Calculations on Li5Ca9(BO3)7F2 [P1] with r²SCAN yield a CBM effective mass of 0.60 m₀.